Calculated properties

We ran LDA on a 2D sheet of MoTe4Ti and found that its mean density of states in a window of roughly ±0.4 eV centred on EF is 0.712 states/eV per atom.